At the r2SCAN level, Y2Ir3CuAl4 [No. 115] shows an interband ε2 (3 eV) of 12 and an interband ε2 (5 eV) of 7.6.